DFT results

[rev-vdW-DF2] PdLaGe2Si (I4mm, No. 107), (100) surface plane, slab thickness = 6.7 Å: WF = 4.1 eV